Calculated properties

Cs$_{3}$Br$_{3}$F (space group C2/m)
functional: r2SCAN+rVV10
E(VB) − E(VB−1): 0.05 eV

Li$_{2}$ZnPdF$_{8}$ (space group Cmmm)
functional: r2SCAN
E(VB) − E(VB−1): 0.67 eV